With HSE06, we obtain for the (S<sub>C</sub>–C<sub>i</sub>) defect complex in carbon (C) in Fd-3m, #227 (charge +1, spin 1/2, about C1 symmetry, nucleus: C with 4 C at 1.49 to 1.56 Å, 2.22 Å from the atom with the most spin) a smallest-magnitude principal component of the carbon-13 HFC tensor of 30.3 MHz, a principal ¹³C hyperfine coupling constant of intermediate magnitude of 30.9 MHz, a largest-magnitude principal component of the carbon-13 HFC tensor of 41.3 MHz and a core-polarization contribution to the ¹³C isotropic hyperfine coupling constant of -2.56 MHz.

With B3LYP-D4/C-PCM, we obtain for the aqueous cleavage of the Ge-O bond of Ge(OH)3-OSiH3 (a cluster model of SiGe's oxide) by H3PO4 (no further explicit waters, etchant at 1 mol/L, associative path) (remark: this method missed its lab check) a G(top) − G(bottom) at 25 °C for the two points that set the ωB97M-V barrier of 42.2 kJ/mol.

With RPBE//rev-vdW-DF2, we obtain for MoO<sub>2</sub>I<sub>2</sub>* → MoOI<sub>2</sub>* + O* on Mo(321) precovered with 5.4 Al/nm² (slab cell with a surface area of 1.11 nm²) an apparent activation energy relative to the gas-phase reactant of -3.28 eV and a transition-state energy relative to that on the clean surface, both referenced to the gas phase of 1.44 eV.

With PBEsol on r2SCAN geometries, we obtain for a Bi<sub>N</sub> center in dititanium nitride (Ti<sub>2</sub>N) in P4<sub>2</sub>/mnm, #136 (chemical-potential range limited by precipitation of the pure elements or by vacancies forming spontaneously, without other compounds as competing phases) (remark: not checked against measurements) a Bi impurity formation energy in the Ti-rich limit, referenced to bulk Bi of 6.61 eV and a Bi impurity formation energy in the N-rich limit, referenced to bulk Bi of 11.03 eV.

Calculations on Al(CH<sub>3</sub>)<sub>2</sub>Cl* ⟶ Al(CH<sub>3</sub>)Cl* + CH<sub>3</sub>* on Al/Sc-terminated Al<sub>3</sub>Sc(111) with an Br areal density of 7.7 atoms per nm² (slab cell with a surface area of 1.16 nm²) with RPBE//rev-vdW-DF2 yield an apparent activation energy relative to the gas-phase reactant of 3.12 eV.

With r2SCAN+rVV10, we obtain for O<sub>2</sub>* on m-ZrO<sub>2</sub>(001) fluorinated with 7.5 bridging F per nm² (molecularly adsorbed at 0.93 per nm²) a Bader net charge on the adsorbed molecule or its fragments of 0.01 e, an adsorption-induced vacuum level shift of -0.22 eV and an absolute Hirshfeld spin moment of the adsorbate of 1.95 μ_B.

Calculations on CH2CHCH2 adsorbed on Ni-terminated δ-Ni2Si(100) (axes b < a < c) precovered with 11.5 Si per nm² (1.05 nm² cell) with RPBE//rev-vdW-DF2 (remark: the same calculation in rev-vdW-DF2 missed its lab check on clean surfaces; the surface itself rearranges) yield a reaction energy of formation from gaseous CH<sub>4</sub> and gaseous H<sub>2</sub> of 2.49 eV and a ΔE<sub>ads</sub> relative to the clean surface (positive = weaker adsorption) of -0.45 eV.

With r2SCAN+rVV10, we obtain for the clean Rh(100) surface after uptake of 13.9 I atoms/nm² (1.15 nm² slab cell) (remark: a rebuilt layer, which a real surface needn't reach; from a provisional projection; its electronic state is in doubt; r2SCAN+rVV10's magnetism here may be an artefact) an average ICOHP of the I-Rh bonds for added I coordinated to 1 Rh of -2.31 eV and a mean iodine–rhodium bond order (ICOBI) for added iodine bound to 1 Rh of 0.47.

Calculations on manganese substituting for Si at the Σ9 (221)[1-10] symmetric tilt grain boundary in fluorite CoSi<sub>2</sub> (GB solute coverage = 2.36 atoms nm⁻²) with r2SCAN + Landauer transport (remark: this method missed its lab check on pure metals' clean boundaries; what a magnetic solute adds depends strongly on the functional; may not be converged) yield a solute-induced increase in specific grain boundary resistance of 1.26 fΩ m², a specific resistance (resistance × area) of 3.24 fΩ m², a mean electron reflection probability of 72.5 % and a Landauer conductance per unit cross-sectional area of 0.2236 ×10¹⁵ S/m².

With optB88-vdW//rev-vdW-DF2, we obtain for the reaction Ru(Me-amd)2(CO)2* → Ru(CH3NC(CH3)NCH2)(Me-amd)(CO)2* + H* on Ru(10-15) precovered with 5.9 CH3 per nm² (1.69 nm² cell, Me-amd: N,N'-dimethylacetamidinate) (remark: the same calculation in rev-vdW-DF2 missed its lab check on clean surfaces' barriers; the layer rearranges into a higher form than its reference, and a lower one may exist; the search may have missed a lower arrangement of the layer) an activation energy from the adsorbed reactant of 1.01 eV, an apparent activation energy relative to the gas-phase reactant of -1.09 eV and a transition-state energy relative to that on the clean surface, both referenced to the gas phase of 3.59 eV.

With r2SCAN with half a core hole, we obtain for an O atom (neighbours Ga at 2.00 Å (which has 6 O), Zn at 2.02 Å (4 O), In at 2.19 Å (5 O), In at 2.35 Å (5 O)) in amorphous In-Ga-Zn oxide (In:Ga:Zn = 3:2:1) (defect-free, quenched sample 2, 1 eV broadening, energy scale calibrated to ZnO's measured peak) (remark: such values missed their lab check; a learned potential made the glass) an O K-edge absorption onset at a cross section of 0.25 Mb of 531.08 eV, an O K-edge XAS centroid (528–548 eV) of 538.53 eV, a position of the 1st of 2 absorption peaks at the O K edge of 532.6 eV and a hν at the 2nd of 2 O K-edge absorption maxima of 539.5 eV.

With r2SCAN with half a core hole, we obtain for an O atom (of a hydroxyl; neighbours Ga at 1.83 Å (which has 4 O), In at 2.18 Å (5 O); H at 0.986 Å; 0.99 Å from the defect) at interstitial H (charge +1; as a hydroxyl; nearest metals Ga at 2.3 Å, Ga at 2.5 Å, Zn at 2.6 Å, In at 2.7 Å and Zn at 3.2 Å) in In-Ga-Zn oxide (amorphous, 2:2:1 metal atomic ratio) (spectrum broadened by 1 eV, photon energies calibrated using the experimental ZnO peak) (remark: such values missed their lab check; a learned potential made the glass) an O K-edge absorption onset at a cross section of 0.25 Mb of 533.76 eV, an O K-edge XAS centroid (528–548 eV) of 540.39 eV, a position of the 1st of 2 absorption peaks at the O K edge of 534.8 eV and a hν at the 2nd of 2 O K-edge absorption maxima of 540.1 eV.

With LC-ωPBE-D3(BJ)/SMD//B3LYP-D4, we obtain for the aqueous cleavage of the In-As bond of In(OH)2(H2O)-AsH2 (a cluster model of InAs) by HCl (3 further explicit waters, etchant at 1 mol/L, its parts already together, a path on which the metal first binds the new group) (remark: this method missed its lab check; includes the metal's uptake of water; the metal may hold too few waters) a TS1 Gibbs energy minus the sum of the isolated reactant Gibbs energies (In-Cl formation, In-O scission, T = 25 °C) of -31.4 kJ/mol and a ΔG(separated reactants → product complex) at 25 °C of -29.2 kJ/mol.

Calculations on the band of the umbrella of CH3 bonded to C (2 modes per cell) at the reacting site after the step O-H* + Hf(MeCp)2Me(OMe) → O-Hf(MeCp)2Me* + MeOH on α-cristobalite SiO2(101) with 4.9 single silanols per nm² (1.6 nm² cell) with r2SCAN+rVV10 (remark: such values missed their lab check in r2SCAN+rVV10; the product may have lower forms) yield an intensity-weighted mean harmonic frequency of 1400 cm⁻¹.

With optB86b-vdW on r2SCAN geometries, we obtain for Ni diffusing by the vacancy mechanism in zirconium disilicide (ZrSi<sub>2</sub>) in Cmcm, #63 (substitutional on the Si site, bound to V_Si, lattice parameters c < a < b) (remark: not checked against measurements) a binding energy of the solute–vacancy pair (positive values mean binding) of -0.39 eV.

With r2SCAN-D4/SMD//B3LYP-D4, we obtain for aqueous-phase rupture of the Zr–N linkage in ZrF<sub>3</sub>-NH<sub>2</sub>, a molecular model of surface-oxidised zirconium nitride, by H<sub>2</sub>O<sub>2</sub> whose O–O bond stays unbroken (plus 3 explicit H2O, etchant conc. 1 M, route beginning with attachment of the incoming group to the metal) (remark: this method missed its lab check; the change with temperature is unreliable; the metal has fewer neighbors than in many solids, so may react far more easily than its film; the metal may hold too few waters; ωB97M-V's barriers on metals are below measured ones) a log10 of the reaction rate per bond in 1/s from the Eyring equation at 80 °C with 1 M etchant of 5.2.

With r2SCAN+rVV10//rev-vdW-DF2, we obtain for the reaction Ir(C2H4)2(acac)* → Ir(CH3C(O)CC(CH3)O)(C2H4)2* + H* on Ir(211) precovered with 2.2 B per nm² (1.82 nm² cell, acac: acetylacetonate) (remark: the same calculation in rev-vdW-DF2 missed its lab check on clean surfaces' barriers) an apparent activation energy relative to the gas-phase reactant of -3.16 eV and a transition-state energy relative to that on the clean surface, both referenced to the gas phase of -0.17 eV.

Calculations on Co at the coincidence interface of Mo(110) with Si-terminated 3C-SiC(111) (one solute atom per 0.84 nm², matched at 6:5 surface cells, rotated by 19.5°, SiC strained by 2.3% and 0.2%) with PBEsol (remark: the same calculation in r2SCAN missed its lab check; an idealized interface, with no sites tried inside the SiC; includes a transfer of charge that parted faces wouldn't have) yield a Rice-Wang change in work of separation per solute atom, solute on the SiC fracture surface (negative if embrittling) of 0.19 eV.

With HSE06, we obtain for substitutional Zn on an Al site near the amorphous Al<sub>2</sub>O<sub>3</sub>/amorphous InGa<sub>3</sub>Zn<sub>2</sub>O<sub>8</sub> interface (layer: amorphous Al<sub>2</sub>O<sub>3</sub>, distance from interface 1: 0.7 Å, bonded atoms: 6 O) (remark: one site in one model; the glass itself may hold the carrier; this method missed its lab check) a (0/-1) charge transition level above the a-InGa<sub>3</sub>Zn<sub>2</sub>O<sub>8</sub> VBM of 0.60 eV, an E<sub>CBM</sub>(a-InGa<sub>3</sub>Zn<sub>2</sub>O<sub>8</sub>) − ε(0/-1) of 2.26 eV, a (0/-1) charge transition level above the a-Al<sub>2</sub>O<sub>3</sub> VBM of 0.33 eV and an E<sub>CBM</sub>(a-Al<sub>2</sub>O<sub>3</sub>) − ε(0/-1) of 5.11 eV.

With r²SCAN, we obtain for a near-interface As dangling-bond trap with Al, Ga and In back bonds (one of each) for Al<sub>2</sub>O<sub>3</sub> on As-terminated In<sub>0.5</sub>Ga<sub>0.5</sub>As(001) (1.0 Å into the In0.5Ga0.5As from interface 2, the lower As-terminated (001) face of In0.5Ga0.5As against Al2O3, total charge 0, reaction: As• + H2O → As-OH + H) (remark: one path at one site in one model; the released atom ends up bonded, not free; an end point may not be fully relaxed; the path dips below its start; not checked against measurements) a reaction energy, ΔE of 0.89 eV.

Calculations on a lattice Te atom given an initial recoil energy in antimony tritelluride (Sb<sub>2</sub>Te<sub>3</sub>) (tetradymite structure, PKA bonded to 3 Sb, 140-atom supercell at 0 K, r2SCAN+rVV10 lattice, recoil about 3° off a bond axis, pointing away from that neighbour, 86° from the nearest bond direction, 122° from the c axis, impact parameter 1.2 Å with the Te atom 3.7 Å ahead) with r2SCAN molecular dynamics (remark: not checked against measurements; from the kinematics of one head-on collision with a free atom) yield a threshold Xe ion energy for any lasting displacement damage of 11.4 eV and an electron beam energy threshold for any lasting displacement damage of 458 keV.

Calculations on monolayer Al<sub>2</sub>SeTe<sub>2</sub> in the α-In<sub>2</sub>Se<sub>3</sub> structure with atomic sequence Te–Al–Se–Al–Te from bottom to top (polar starting point (bottom metal in tetrahedra, top metal in octahedra), relaxed) with r²SCAN (remark: not checked against measurements) yield a valence-band maximum (VBM) vs. vacuum above the slab of -5.928 eV and a conduction-band minimum (CBM) measured from the upper-surface vacuum level of -4.434 eV.

With HSE06 on r2SCAN geometries, we obtain for one additional Rh atom in an H-free amorphous SiOC network with 9% C (charge q = +3, E<sub>F</sub> − E<sub>VBM</sub> = E<sub>g</sub>/2, mean of the per-cell minimum-energy sites) (remark: not checked against measurements; the glass is a bond-switching model) an insertion energy relative to an isolated Rh atom of 3.70 eV.

Calculations on interstitial H in amorphous In-Ga-Sn oxide (In:Ga:Sn = 4:1:1) (mean over samples) with r2SCAN + transition-state theory (remark: a learned potential made the glass; the activation energy is too high, to judge by measurements on In-Ga-Zn oxides) yield a log10 of the defect diffusivity in cm²/s, charge +1, 100 °C of -19.0, a log10 of the defect diffusivity in cm²/s, charge +1, 200 °C of -15.4, a log10 of the defect diffusivity in cm²/s, charge +1, 300 °C of -13.0 and a log10 of the defect diffusivity in cm²/s, charge +1, 400 °C of -11.3.